Computed values

orthorhombic CoFeCrYC (Pmmm), under biaxial strain of -1.5% in the (001) plane
functional: optPBE-vdW
magnetic moment per atom: 0.30 μB/atom